Calculations on the (1 0 1) BaPbCl4 surface [P4/mmm] (slab thickness = 16.3 Å) with HSE06 yield a conduction band minimum below the vacuum level of 3.44 eV.
Calculations on the (100) surface of GaAl4PSb4 [Imm2] (6.4 Å film) with HISS yield a calculated VBM–CBM gap of 0.87 eV.